Calculated properties

formula, space group, case, functional, remark, result
Si8 Ti3 W1, C222, "neutral point defect V_Si (next to 5 Si, 4 Ti and 1 W), 24-atom host supercell, chemical potentials taken from the elemental phases", LDA, doubtful: it includes the strain energy of another functional's geometry, defect formation enthalpy ΔH_f 2.48 eV
Hg1 S3 Zn2, Cmc21, -, PET-OMat-S (machine-learned potential), -, bulk modulus K 62 GPa
(010)-oriented Ti4 W1 surface, P21/m, 6.9 Å slab, HISS, -, calculated electronic band gap 0.00 eV
Cu3Au5, Amm2, -, r2SCAN, -, formation energy per atom -0.02 eV atom⁻¹